DFT results

r2SCAN+U shifted to the HSE06 gap gives dicalcium ferrite (Pbam) an onset of direct absorption at 1 per μm of 3.84 eV, a theoretical onset above band gap of 0.23 eV, an onset of direct absorption at 10 per μm of 4.05 eV, a direct absorption at 589 nm of 0.00 per μm and an efficiency of an ideal solar cell 0.5 μm thick by direct absorption of 0.2 %.

r2SCAN gives Tl3Ca2OsO6 (C2/m) a distance to the next valence band of its spin of 0.00 eV.